Calculated properties

Ba2MgGe2O7 (space group P-421m) by a search for surface states (r2SCAN) (remark: may differ on a face or cut of like energy) → calculated total extent of surface states into the band gap 0.65 eV, calculated band gap narrowing due to occupied surface states 0.65 eV, calculated band gap narrowing due to unoccupied surface states 0.00 eV
Mg2AlNbO6 (space group R3) by DFT (r2SCAN) → crystal density 4.31 g cm⁻³, energy above the lowest-energy combination of other phases 40 meV per atom, cohesion energy 6.10 eV/atom
orthorhombic indium phosphate (InPO4) (space group Pnma) by DFT (r2SCAN) → magnetization M 0.00 μB/atom
B2 ScPt (space group Pm-3m) by DFT-PBEsol → average surface energy γ_avg of the Wulff particle 1.35 J m⁻², flatness of the minimum-surface-energy crystal shape 1, elongation of the crystal's equilibrium form 1, sphericity (Wulff construction) 0.93, formation energy of a 5-nanometer particle -1.018 eV/atom
monoclinic Be15PtSe16 (space group C2/m) by r2SCANh → formation energy -0.45 eV/atom
tetragonal Ba3O2(O2) (space group P4/nmm) by DD-r2SCANH with spin-orbit coupling → bandgap difference (lowest direct − fundamental, DD-r2SCANH) 0.30 eV
monoclinic Nb9Rh26Pd9 (space group Cm), (001) facet by DFT (r2SCAN) → adsorption energy of the undissociated H2O molecule with the r²SCAN meta-GGA -0.38 eV
rhombohedral GdTi14Ge16TaO48 (space group R3) by r2SCAN+U+rVV10 (remark: the magnetic order is undecided) → magnetization M 0.09 μB/atom